Calculated properties

La on Hf's site near the interface of monoclinic HfO2(001) on amorphous SiO2, d = 0.9 Å from interface 2 into the monoclinic HfO2 layer, site with 7 O nearest neighbours
functional: HSE06
remark: one site in one model; a metastable level; this method missed its lab check
(0/-1) charge transition level above the VBM of monoclinic HfO2: 1.46 eV
(0/-1) defect level below EC of monoclinic HfO2: 4.22 eV
Et − Ev (0/-1), a-SiO2: 2.07 eV
E_CBM(a-SiO2) − ε(0/-1): 5.40 eV